Computed values

Within r²SCAN, the recoil ejection of H from the surface of GaAs(110) slab whose top Ga atoms each carry one OH and whose top As atoms each carry one H (T = 0 K, cell area A = 1.35 nm², outward recoil ⊥ surface, outermost H bound to 1 surface O) (remark: not checked against measurements) is found to have a frozen-atom removal energy (to take neutral H far away with every atom frozen) of 5.10 eV.
The recoil ejection of Mo from the surface of clean Mo(100) surface (velocity given to the outermost Mo at 25° to the outward normal, random open azimuth, bonded to the surface through 9 Mo–Mo bonds, 0.79 nm² cell, T = 0 K) was studied in r2SCAN+rVV10 on r2SCAN geometries (remark: the same calculation in r2SCAN missed its lab check on differences between elements' cohesive energies), where its frozen-atom removal energy (to take neutral Mo far away with every atom frozen) equals 6.76 eV.
Within PBEsol on r2SCAN geometries, the recoil ejection of CuBr from the surface of initially bare Cu(111), then modified (added Br: 13.7 per nm²) (kick along the outward normal to the group CuBr as a whole with ligands that it shared with its neighbours, which has 3 Cu-Br and 1 Br-Cu bonds to the surface and whose Cu lies 1.39 Å below the highest atom, 0.66 nm² cell at 0 K) (remark: the same calculation in r2SCAN missed its lab check on differences between elements' cohesive energies; may be of another electronic state than r2SCAN's) is found to have a frozen-atom removal energy (to take neutral CuBr far away with every atom frozen) of 3.90 eV.
Within RPBE on r2SCAN geometries, the recoil ejection of SiI from the surface of H-capped Si(111) (one H per first-layer Si) functionalized with 2.6 I per nm² by displacement of H (SiI group with 3 Si–Si bonds to the solid and its Si at 2.48 Å below the outermost atom, launched as a whole along the outward normal, 1.15 nm² surface cell, T = 0 K) (remark: the same calculation in r2SCAN missed its lab check on differences between elements' cohesive energies) is found to have a frozen-atom removal energy (to take neutral SiI far away with every atom frozen) of 5.31 eV.
The recoil ejection of Br from the surface of hydroxylated monoclinic HfO2(001), with 7.6 bridging OH per nm², then modified (OH replaced by Br: 0.9 per nm²) (T = 0 K, cell area A = 1.06 nm², outward recoil ⊥ surface, outermost Br bound to 1 surface Hf) was studied in RPBE on r2SCAN geometries (remark: not checked against measurements), where its frozen-atom removal energy (to take neutral Br far away with every atom frozen) equals 4.61 eV.
Within RPBE on r2SCAN geometries, the recoil ejection of SiH from the surface of Si0.5Ge0.5(100)-(2×1), with one H on each dimer atom, then modified (added O: 0.8 per nm²) (kick along the outward normal to the group SiH as a whole, which has 1 Si-Si, 1 Si-Ge and 1 Si-O bonds to the surface and whose Si lies 1.38 Å below the highest atom, 1.22 nm² cell at 0 K) (remark: not checked against measurements) is found to have a frozen-atom removal energy (to take neutral SiH far away with every atom frozen) of 7.12 eV.
Within r2SCAN+rVV10 on r2SCAN geometries, the recoil ejection of Br from the surface of initially bare Al(111), then modified (added Br: 4.8 per nm²) (kick along the outward normal to the Br atom, which has 1 Br-Al bond to the surface and is outermost, 0.83 nm² cell at 0 K) (remark: the same calculation in r2SCAN missed its lab check on differences between elements' cohesive energies) is found to have a frozen-atom removal energy (to take neutral Br far away with every atom frozen) of 4.12 eV.
The recoil ejection of Cl from the surface of monolayer MoS₂ decorated with Cl at 2.9 per nm² (1.40 nm² slab at 0 K, Cl launched along the outward normal from 4.29 Å below the top atom, 2 bonds to substrate Mo) was studied in r2SCAN+rVV10 on r2SCAN geometries (remark: not checked against measurements), where its frozen-atom removal energy (to take neutral Cl far away with every atom frozen) equals 3.73 eV.